Computed values

Q: What does r²SCAN+rVV10 give for a polar orthorhombic Hf0.5Zr0.5O2(111) thin film (space group Pca2_1) with rhodium (111) top and bottom electrodes shorted together (6 cation planes thick, ordered alloy, fcc Rh strained to fit the film, abrupt single-domain model, polarization counted from cubic fluorite, with 1/2 O removed and 1/2 F added for each outermost cation at its top interface, polarized away from the top interface, at the interface that the polarization points toward) (remark: not checked against measurements)?
A: The areal density of contacts from the film's Hf to the electrode's Rh is 13.3 per nm², the shortest length of contacts from the film's Hf to the electrode's Rh is 2.88 Å and the mean length of contacts from the film's Hf to the electrode's Rh is 3.23 Å.